PtCuPS2 (Cmc21); optB88-vdW; atomic volume: 17.3 Å³ per atom
ordered InAs0.875Sb0.125 (R3); DFT (PBEsol); a-axis lattice constant: 10.58 Å; lattice parameter c: 12.90 Å; density: 6.229 g/cm^3; mean nearest-neighbour distance: 2.639 Å